First-principles data

amorphous InGaZnO4 of low density (4.75 g/cm³), O atom (neighbours Ga at 1.84 Å (which has 4 O), Ga at 1.89 Å (4 O), In at 2.25 Å (4 O), Zn at 2.44 Å (4 O); 2.61 Å from the defect) at an O vacancy holding two H (charge 0; as two H on metals; the missing O was bonded to 2 In and 1 Zn; nearest metals In at 2.1 Å, In at 2.5 Å, Zn at 2.5 Å, Zn at 2.6 Å and Zn at 3.7 Å) by HSE06 on r²SCAN geometries (remark: such values missed their lab check; a learned potential made the glass) -> quadrupole coupling C_Q of ¹⁷O 4.33 MHz, field-gradient asymmetry η 0.84